DFT results

Hf2TiPt2NiAl3 (Amm2) by OFR2 (remark: doubtful: the cell and its end members may not have kept one structure) => ΔE_mix vs. P-62m Hf3Pt2NiAl3 and P-62m Ti3Pt2NiAl3 9.016 meV/atom